When an O atom (neighbours Zn at 1.99 Å (which has 4 O), In at 2.10 Å (5 O), In at 2.15 Å (5 O)) in amorphous In-Zn mixed oxide with a molar In-to-Zn ratio of 2:1 (defect-free, quenched sample 1) is calculated with r2SCAN ΔSCF (remark: not checked against measurements; a learned potential made the glass), the O 1s binding energy relative to the average for oxygen in the defect-free film is -0.04 eV. When an O atom (neighbours Ga at 1.84 Å (which has 4 O), In at 2.20 Å (6 O), In at 2.32 Å (6 O), In at 2.40 Å (5 O)) in non-crystalline In–Ga–Zn oxide with [In]:[Ga]:[Zn] = 2:2:1 (defect-free, quenched sample 3) is calculated with HSE06 ΔSCF on r2SCAN geometries (remark: not checked against measurements; a learned potential made the glass), the O 1s binding energy relative to the average for oxygen in the defect-free film is 0.18 eV. We ran r2SCAN ΔSCF on an O atom (bonded to 4 Hf at 2.18 to 2.25 Å; 4.1 Å into the amorphous HfO2 from the electrode's outer plane) in a stack of pair of W(110) electrodes separated by amorphous HfO2 (remark: atoms' shifts narrowly missed their lab check; one small model of the interface; the stack has a lower, rebuilt form; the shift's zero is unsure by a few tenths of an eV) and found that its O 1s peak shift toward higher binding energy from the average position in a-HfO2 at 3 to 5.5 Å from the metal surface is 0.16 eV. When an O atom (bonded to 2 Al at 1.81 to 1.84 Å and 1 Hf at 2.10 Å; 0.5 Å into the amorphous HfO2 from the interface) in a stack of HfO2 on Al2O3 (both amorphous) is calculated with PBEsol ΔSCF on HSE06 geometries (remark: atoms' shifts narrowly missed their lab check; one small model of the interface), the O 1s CLS vs. mean BE inside a-HfO2 is 0.23 eV, the initial-state ΔBE(O 1s) vs. mean line in the a-HfO2 interior is -0.36 eV and the final-state part of the O 1s CLS (vs. a-HfO2 interior mean) is 0.59 eV. We ran LAK ΔSCF on r2SCAN geometries on an O atom (neighbours Ga at 1.88 Å (which has 4 O), In at 2.22 Å (6 O), In at 2.28 Å (5 O), In at 2.31 Å (6 O)) in InGaZnO4 quenched into the amorphous state at 3 K ps⁻¹ (defect-free, quenched sample 2) (remark: not checked against measurements; a learned potential made the glass) and found that its O 1s binding energy relative to the average for oxygen in the defect-free film is 0.07 eV. We ran r2SCAN ΔSCF on HSE06 geometries on an O atom (bonded to 2 Si at 1.62 to 1.68 Å with an angle of 117°; 3.1 Å from the defect's centre; 0.4 Å into the amorphous SiO2 from the interface) at a Ge dangling bond (backed by two Si and one Ge) (charge 0; spin moment 1 μB; 1.4 Å into the Si0.5Ge0.5 from the interface) in a stack of SiO2/relaxed Si0.5Ge0.5(001) (remark: atoms' shifts narrowly missed their lab check; one small model of the interface; the alloy is an ordered stand-in; the mean of any spin-split line) and found that its O 1s binding energy shift with respect to the same atom without the defect is -0.04 eV. We ran PBEsol ΔSCF on r2SCAN+rVV10 geometries on an O atom (in CH3O; bonded to C, and to 3 Ta of the surface) of reacted MeOH (split into CH3O (on Ta) and H (on Ta)) on clean Ta(110) surface (coverage 0.81 per nm²) (remark: not checked against measurements; other products may be lower) and found that its core-level O 1s binding-energy shift (relative to O bonded to H and C in gaseous MeOH, after adding the adsorbate-free surface's work function) is -1.66 eV. We ran HSE06 ΔSCF on r2SCAN geometries on an O atom (neighbours In at 2.12 Å (which has 5 O), In at 2.14 Å (5 O), In at 2.20 Å (5 O), Zn at 2.32 Å (5 O)) in non-crystalline In–Ga–Zn oxide with [In]:[Ga]:[Zn] = 10:1:1 (defect-free, quenched sample 1) (remark: not checked against measurements; a learned potential made the glass) and found that its O 1s binding energy relative to the average for oxygen in the defect-free film is 0.24 eV. When an O atom (bonded to Ti of the surface) of adsorbed atomic O on bare TiN(100) (coverage 0.86 per nm²) is calculated with r2SCAN ΔSCF on r2SCAN+rVV10 geometries (remark: not checked against measurements; a bond of the surface opens), the work-function-corrected O 1s binding energy shift vs. O with 2 bonded H neighbours in H2O vapour (Φ of the adsorbate-free surface added) is -8.23 eV, the initial-state O 1s binding energy shift (vs. O bound to 2 H in gaseous H2O, work function of the adsorbate-free surface added) is -2.72 eV and the core-hole screening part of ΔEB(O 1s) relative to O coordinated by 2 H in H2O(g), with the adsorbate-free work function Φ added is -5.51 eV. We ran RPBE ΔSCF on r2SCAN+rVV10 geometries on an O atom (bonded to H and C) of intact adsorbed EtCOOH on clean Ru(0001) surface (coverage 0.99 per nm²) (remark: not checked against measurements) and found that its core-level O 1s binding-energy shift (relative to O bonded to H and C in gaseous EtCOOH, after adding the adsorbate-free surface's work function) is -1.90 eV. When an O atom (bonded to 1 Ga at 1.85 Å, 1 Zn at 2.04 Å and 1 In at 2.05 Å; 2.5 Å from the defect's centre; 2.7 Å into the amorphous InGa3Zn2O8 from the interface) at an O vacancy (charge +2; 4.1 Å into the amorphous InGa3Zn2O8 from the interface) in a stack of amorphous HfO2 on amorphous InGa3Zn2O8 is calculated with HSE06 ΔSCF (remark: atoms' shifts narrowly missed their lab check; one small model of the interface; includes a wider rearrangement of the stack; atoms move off their sites), the O 1s binding energy shift with respect to the same atom without the defect is 1.08 eV. When an O atom (bonded to Mo, and to Zr of the surface) of intact adsorbed MoO2Cl2 on hydroxylated m-ZrO2(-111) at a bridging OH coverage of 4.5 nm⁻² (coverage 0.75 per nm²) is calculated with r2SCAN ΔSCF on r2SCAN+rVV10 geometries (remark: not checked against measurements; a bond of the surface opens), the O 1s binding energy shift relative to O bonded to Mo in gas-phase MoO2Cl2 is -2.79 eV, the O 1s initial-state shift vs. Mo-bound O in MoO2Cl2(g) is -1.18 eV and the final-state relaxation contribution to the O 1s chemical shift from oxygen bonded to molybdenum in the free MoO2Cl2 molecule is -1.61 eV.